formula, space group, system, functional, remark, result
gas-phase protolysis Pt(MeCp)(CH3)3 + PH3 → Pt(MeCp)(CH3)2(PH2) + CH4, -, -, ωB97M-V//ωB97X-D3(BJ), this method missed its lab check on transition metals' reaction enthalpies, reaction enthalpy at 298 K -85.3 kJ/mol; Gibbs energy of reaction at 100 °C and 1 bar -81.2 kJ/mol; Gibbs energy of reaction at 200 °C and 1 bar -80.4 kJ/mol; Gibbs energy of reaction at 300 °C and 1 bar -79.6 kJ/mol; Gibbs energy of reaction at 400 °C and 1 bar -78.8 kJ/mol
Al(CH₃CH(CH₂)CH₃)2(EtCp)* → Al(CH₃CH(CH₂)CH₃)2* + EtCp* on Al/Ru-terminated RuAl(110), -, -, RPBE//rev-vdW-DF2, "this method puts whole depositions too far uphill; an adsorbate's ring lies on the surface, and has nearly left its metal", reaction energy (each species adsorbed separately) -0.68 eV
amorphous oxide of In and Ga in the atomic ratio 2:1, -, "In atom (with a share of the trapped electrons; neighbours O at 2.14, 2.29, 2.37 and 2.49 Å; H at 2.03 Å; nearest metal Ga at 2.77 Å; 1.65 Å from the defect) at an O vacancy holding one H (charge -1; as H on metal; the missing O was bonded to 1 In and 2 Ga; nearest metals In at 1.7 Å, Ga at 1.9 Å, Ga at 2.4 Å, In at 3.2 Å and Ga at 3.4 Å)", DFT (r2SCAN), "such values missed their lab check, which had only other elements; a learned potential made the glass; it may ionize in a larger cell; metals trap two of the electrons, and in HSE06 such forms are almost never as stable as charge +1", quadrupole coupling C_Q of ¹¹⁵In -236 MHz; field-gradient asymmetry η 0.77
the reaction AlCl2* → AlCl* + Cl* on Al-terminated NiAl(100), -, -, harmonic transition-state theory on optB88-vdW//rev-vdW-DF2, the same calculation in rev-vdW-DF2 missed its lab check on barriers, "log10 of the forward rate constant in s⁻¹ (200 °C) 11.7; log10 of the forward rate constant in s⁻¹ (300 °C) 11.9; log10 of the forward rate constant in s⁻¹ (400 °C) 12.1; log10 of the backward rate constant in s⁻¹ (300 °C, per site at unit coverages) 6.9"
Mn substituting for Al at the Σ5 (310)[001] symmetric tilt grain boundary in θ-CuAl2, -, 2.2 solutes per nm² of boundary, LDA + Landauer transport, the same calculation in r2SCAN missed its lab check on pure metals' clean boundaries; may include another fault beside the boundary; what a magnetic solute adds depends strongly on the functional; may not be converged, specific resistance of one spin channel alone (spin up) 1.15 fΩ m²; specific resistance of one spin channel alone (spin down) 1.47 fΩ m²
the reaction Ni2Al3(s) + Ni(EtCp)2(g) → 3 NiAl(s) + 19/2 C(s) + 9/2 CH4(g), -, -, r2SCAN+rVV10//rev-vdW-DF2, "this method missed its lab check, putting depositions too far uphill", electronic reaction energy -6.47 eV; reaction free energy with each gas at 1 bar (200 °C) -8.59 eV; reaction free energy with each gas at 1 bar (300 °C) -8.97 eV; reaction free energy with each gas at 1 bar (400 °C) -9.34 eV
(CH₃)₃CNH₂* → CH₃C(CH₂)(CH₃)NH₂* + H* on Ir(111) at a MeCp precoverage of 1.9 nm⁻², -, A = 1.61 nm², RPBE//rev-vdW-DF2, the clean surface's cell may differ in width, "energy of the transition state less that on the clean surface, both relative to the gas 0.85 eV"
gaseous Sn(SH)4, -, name: tetrakis(sulfanyl)tin, binary-encounter-Bethe (BEB) theory on G0W0 levels//ωB97X-D3(BJ), not checked against measurements, total electron-impact ionization cross section at 70 eV 20.6 Å²; total electron-impact ionization cross section at 100 eV 19.1 Å²; total electron-impact ionization cross section at 200 eV 14.1 Å²; total electron-impact ionization cross section at 500 eV 7.77 Å²; total electron-impact ionization cross section at 1000 eV 4.59 Å²
gas-phase formation of SiHCl(OCH₃)₂ and HCl from SiHCl₂OCH₃ and CH₃OH by protonolysis, -, -, ωB97X-D3(BJ), -, reaction entropy at 298 K and 1 bar -12.2 J/(mol K); zero-point contribution to the reaction enthalpy -9.2 kJ/mol
breakdown of SiBrCH₃ already adsorbed on tungsten (110) into CH₃* and SiBr*, -, -, rev-vdW-DF2, not checked against measurements, reaction energy (each species adsorbed separately) -3.31 eV
amorphous Ga₂O₃ (a-Ga₂O₃), -, "O atom (neighbours Ga at 1.78 Å (which has 4 O), Ga at 1.86 Å (4 O), Ga at 2.10 Å (5 O); 2.37 Å from the defect) at an O vacancy holding one H (charge +1; as H on metal; the missing O was bonded to 3 Ga; nearest metals Ga at 1.9 Å, Ga at 2.2 Å, Ga at 2.2 Å, Ga at 3.2 Å and Ga at 3.4 Å)", r2SCAN ΔSCF, "not checked against measurements; a learned potential made the glass; without the cell's charged background, about 0.2 eV higher per unit of positive charge", core-level O 1s binding-energy shift (relative to its element's mean in the defect-free film) 0.24 eV
gaseous InFBr2, -, name: dibromofluoroindium, binary-encounter-Bethe (BEB) theory on G0W0 levels//ωB97X-D3(BJ), not checked against measurements, total electron-impact ionization cross section at 12 eV 0.244 Å²; total electron-impact ionization cross section at 15 eV 2.03 Å²; total electron-impact ionization cross section at 20 eV 5.02 Å²; total electron-impact ionization cross section at 30 eV 8.78 Å²; total electron-impact ionization cross section at 50 eV 12.0 Å²; total electron-impact ionization cross section at 70 eV 12.7 Å²
Ni2Si, Pnma, "K on Ni's site, the lowest of the inequivalent sites, rich limits set by the pure elements or spontaneous vacancies, ignoring other compounds", PBEsol on r2SCAN geometries, not checked against measurements, "solution energy (Ni-rich, K from bulk K) 6.31 eV; solution energy (Si-rich, K from bulk K) 5.38 eV"
the gas-phase ligand exchange Sn(CH3)Cl + Al(CH3)3 → Sn(CH3)2 + Al(CH3)2Cl, -, -, r2SCAN-D4//ωB97X-D3(BJ), not checked against measurements, reaction enthalpy at 298 K -6.5 kJ/mol
"SiO₂ on InGaZnO₄ (both amorphous, model 2)", -, In atom (bonded to 6 O at 2.07 to 2.38 Å; 3.4 Å from the defect's centre; 0.1 Å into the amorphous InGaZnO4 from the interface) at an O vacancy with added H and F (charge +2; 0.9 Å into the amorphous InGaZnO4 from the interface) in a stack, hybrid DFT (HSE06), one small model of the interface, intrinsic-atomic-orbital (IAO) charge of In (ground state) 1.24 e
cubic ZnS (F-43m) with Ga on 6.25% of the Zn sites (1.6×10²¹ cm⁻³), -, "periodic array of neutral dopants, at the undoped r2SCAN lattice, no spin-orbit coupling", TASK on r2SCAN geometries, not checked against measurements, calculated mean energy of the majority-spin impurity band in the gap (above the valence band edge) 2.85 eV; calculated bottom of the majority-spin impurity band in the gap (above the valence band edge) 2.67 eV; calculated top of the majority-spin impurity band in the gap (above the valence band edge) 2.89 eV; filling of the majority-spin impurity band in the gap 100 %; share on Ga of the majority-spin impurity band in the gap 41 %; share on Ga's neighbors of the majority-spin impurity band in the gap 47 %
amorphous In-Ga-Zn-O (In:Ga:Zn = 5:1:3), -, "O atom (of a hydroxyl; neighbours Zn at 2.20 Å (which has 5 O), In at 2.25 Å (6 O), In at 2.32 Å (5 O), In at 2.46 Å (6 O); H at 0.975 Å; 0.98 Å from the defect) at interstitial H (charge +1; as a hydroxyl; nearest metals Zn at 2.6 Å, In at 2.6 Å, In at 2.7 Å, In at 2.7 Å and In at 2.8 Å)", LAK on r2SCAN geometries, such values missed their lab check; a learned potential made the glass, quadrupole coupling C_Q of ¹⁷O -6.03 MHz; field-gradient asymmetry η 0.23
the second transition state in the aqueous cleavage of the Si-O bond of Si(OH)F2-OSiH3 (a cluster model of SiO2) by acid hydrolysis with H3O⁺, -, "2 further explicit waters, etchant at 1 mol/L, associative path; at this point: H transfer", ωB97M-V/SMD//B3LYP-D4, -, Si-O Wiberg bond order (bond to the leaving group) 0.47; intrinsic atomic orbital charge on the central Si 2.01 e; intrinsic atomic orbital charge on the leaving O -0.89 e
zircon (O₄SiZr), -, "F_O–P_Si pair, charge +1, spin 1/2, about Cs symmetry, nucleus: O with 1 Si at 1.64 Å and 2 Zr at 2.15 to 2.29 Å, 2.79 Å from the atom with the most spin, mean of 2 alike", hybrid DFT (HSE06), this charge is never the stable one, isotropic ¹⁷O hyperfine coupling a -21.7 MHz; axial ¹⁷O hyperfine coupling b (A∥ = a + 2b) -7.99 MHz; quadrupole coupling eQVzz/h of ¹⁷O -2.67 MHz; field-gradient asymmetry η 0.66; net spin on the atom (in its Voronoi cell) 0.052 electrons; net s spin on the atom (in its PAW sphere) 0.003 electrons
reaction MoH2Cp2* → MoH2(cyclo[CCHCHCHCH])(Cp)* + H* on Mo(110) precovered with 4.6 H per nm², -, A = 1.75 nm², harmonic transition-state theory on r2SCAN+rVV10//rev-vdW-DF2, "the same calculation in rev-vdW-DF2 missed its lab check on clean surfaces' barriers; an adsorbate's ring lies on the surface, and has nearly left its metal; may be too fast, as any rise to the separated fragments isn't counted", log10 of the forward rate constant in s⁻¹ (200 °C) 4.6; log10 of the forward rate constant in s⁻¹ (300 °C) 6.1; log10 of the forward rate constant in s⁻¹ (400 °C) 7.2
single oxygen vacancy near the interface between (100)-oriented orthorhombic Hf₀.₅Zr₀.₅O₂ and the amorphous Al₂O₃ beneath it, -, "within a-Al₂O₃, 3.4 Å beyond interface 1, first shell of 3 Al", TASK, one site in one model; the defect moves or rebonds away from this site; a lower structure may be missing; the same calculation in HSE06 missed its lab check, transition level above valence band of orthorhombic Hf0.5Zr0.5O2 (+2/0) 4.29 eV
ZrBr₄* + AlH₃* → AlH₃Br* + ZrBr₃* over Al-terminated ZrAl₃(110) in the D0_23 structure, -, -, r2SCAN+rVV10//rev-vdW-DF2, "the same calculation in rev-vdW-DF2 missed its lab check; the barrier may be too low, as DFT didn't follow the whole path; a much lower path may exist", activation barrier from the separately adsorbed reactants 1.54 eV
amorphous oxide of In and Ga in the atomic ratio 1:5, -, "O atom (bonded to 1 In and 2 Ga; 3.12 Å from the defect) (the higher in shift of 2 such) at interstitial H (charge -1; as a hydroxyl; nearest metals Ga at 2.4 Å, In at 2.6 Å, Ga at 2.7 Å, Ga at 2.9 Å and Ga at 2.9 Å)", DFT (r2SCAN), "not checked against measurements; a learned potential made the glass; metals trap two of the electrons, and in HSE06 such forms are almost never as stable as charge +1; without the cell's charged background, about 0.2 eV higher per unit of positive charge; with the core hole its sign may differ", initial-state O 1s binding-energy shift (relative to its element's mean in the defect-free film) -0.05 eV; initial-state O 1s binding-energy shift (relative to the same atom without the defect) 0.30 eV
CdTe, -, "Ru_Cd, total magnetic moment 4 μB for q = 0 and 3 μB for q = -1", HISS, this method missed its lab check, transition level above valence band (0/-1) 1.32 eV; transition level below conduction band (0/-1) 0.53 eV
Si₂H₆* → SiH₃SiH₂* + H* over Si-terminated TaSi₂(101̄2) in the presence of 7.9 CH₃ per nm², -, A = 1.53 nm², harmonic transition-state theory on optB88-vdW//rev-vdW-DF2, "the same calculation in rev-vdW-DF2 missed its lab check on clean surfaces' barriers; the surface itself rearranges; the layer rearranges into a higher form than its reference, and a lower one may exist; an adsorbed state may be short-lived; the layer has a lower arrangement that the search missed; the barrier may be too low, as DFT didn't follow the whole path", "log10 of the backward rate constant in s⁻¹ (300 °C, per site at unit coverages) 0.4"
InP, F4̄3m, "ordered Ge-for-In substitution (1 per 8 In sites), In₇GeP₈ (F4̄3m), uncharged cell, stretched in the [111] direction with all other strains free to relax", RPBE, -, true tensile stress (at 15% tensile strain) 8.63 GPa; true tensile stress (at 16.3% tensile strain) 8.68 GPa; true tensile stress (at 17.5% tensile strain) 8.65 GPa; true tensile stress (at 18.8% tensile strain) 8.36 GPa; true tensile stress (at 20% tensile strain) 7.85 GPa
bare monoclinic ZrO2(001), -, "etch step *ZrCl2 + HCl(g) → *ZrCl2-Cl + H (on 1 O), where Cl is shared with Zr (HCl splitting its H-Cl bond; once the site has reacted with 2 HCl), 1.07 nm² cell", r2SCAN+rVV10, "the surface is metastable, as it has a lower form", zero-point correction to the reaction energy (from the separated reactants to the product) 0.14 eV
gaseous V(O)Me3, -, name: trimethyloxovanadium, G0W0@ωB97X-D3(BJ)//ωB97X-D3(BJ), not checked against measurements, "binding energy of occupied level 7 (counted from the highest, with levels of like energy grouped) 21.9 eV; binding energy of occupied level 8 (counted from the highest, with levels of like energy grouped) 27.6 eV"
the first intermediate in the aqueous cleavage of the Ge-Si bond of GeH(OH)2-SiH3 (a cluster model of SiGe) by OH⁻ with N(CH3)4⁺, -, "3 further explicit waters, etchant at 1 mol/L, its parts already together, associative path; at this point: adduct", B3LYP-D4/C-PCM, -, Ge-Si distance (bond to the leaving group) 2.398 Å
zinc-blende GaP, F-43m, interstitial B, r2SCAN with HSE06 band edges, a lower state may be missing; a charge may not be stable, zero phonon line (hole capture at charge 0) 1.47 eV; relaxation energy (hole capture at charge 0) 0.84 eV; emission width at 300 K (hole capture at charge 0) 0.51 eV
PDMAT/bare Pt(111), -, "adsorbed without dissociation, 0.94/nm²", r2SCAN+rVV10, "this method missed its lab check; partly dissociated, with a bond stretched by over 18%", adsorption energy (negative if bound) -2.24 eV
perovskite (BaZrO₃)_8 cell with Nd occupying 2 of the Ba positions and 1 more left vacant, -, "lowest-energy configuration found, zero stress, space group Pmm2", r2SCAN+rVV10, not checked against measurements; 4f levels left out, share of O in the valence band edge 0.97; share of Zr in the conduction band edge 0.83; share of O in the conduction band edge 0.09; share of Ba in the conduction band edge 0.05